Crystal  Space group  System  Theory  Remark  Result  experimental value
cubic Co₃MgC  Pm3̄m  on the lattice of Co3ZnC  r2SCAN+SOC  -  net magnetic moment μ 0.27 μ_B/atom  -
cubic Mn₂FeIn  F4̄3m  -  r2SCAN  not the ground state  net magnetic moment μ 2.55 μ_B/atom  -
KNa3S2  P-4m2  -  HLE16  -  average ε∞ 2.626; n_avg (long-wavelength limit, mean over directions) 1.621; ne − no 0.003  -
orthorhombic In₂Ga₃AsSb₄  Imm2  -  HSE06  -  calculated electronic band gap 0.28 eV  -
CuInSiTe4  I-4  -  MS0  -  volume 31.4 Å³/atom  -
rhombohedral BeCd₂ZnSe₄  R3m  -  PBEsol  -  Debye characteristic temperature from elastic data 228.8 K  -
orthorhombic RbLi₂Sb  Amm2  -  HSE06  -  calculated min. direct gap 1.157 eV  -
triclinic Ba₂SnPb₃O₆  P1  -  PBEsol  -  hole eff. mass (directional harmonic avg.) 0.657 m_0; Hill-averaged shear modulus GH 17.14 GPa; Hill-averaged Young's modulus 44.49 GPa; frequency of the highest optical mode at Γ in the computed cell 535.5 cm⁻¹; mixing energy relative to BaSn₂O₃ and BaPb₂O₃ in the C2/c structure -3.960 meV/atom; Poisson's ratio (Voigt–Reuss–Hill average) 0.298  -
MnP-type WP  Pnma  -  PET-OMAD-S (machine-learned potential)  without LO-TO splitting  ω_max(Γ) 424 cm⁻¹  -
rhombohedral In₂Al₃N₃P₂  R3m  -  BLYP  doubtful: it includes the strain energy of another functional's geometry  ΔEf -0.42 eV atom⁻¹  -
tetragonal CaAuZn₂Sn  I4mm  on the lattice of CaAuZn2Ge  r2SCAN  without LO-TO splitting  ω_max(Γ) 219 cm⁻¹  -
BiGaO3  R3c  on the lattice of BiAlO3  LAK  -  calculated electronic band gap 3.74 eV  -
orthorhombic TiNi₂  Cmcm  +2% uniaxial strain along [010]  SevenNet-0 (machine-learned potential)  -  lowest zone-center optical phonon frequency (negative if imaginary) 125.5 cm⁻¹  -
monoclinic Sc₂S₃  C2/m  -2.25% uniaxial strain along [010], other dimensions held  DD-r2SCANH  -  calculated electronic band gap 2.20 eV  unstrained Sc2S3 (Fddd): band gap = 2.8 eV
orthorhombic BaZrF₆  Cmme  +3% biaxial strain in the (001) plane  r2SCAN  without LO-TO splitting  ω_max(Γ) 549 cm⁻¹  -
monoclinic Sn₂Ge₃S₂Te₃  Cm  +1% uniaxial strain along [100]  r2SCAN  -  calculated min. direct gap 0.717 eV  -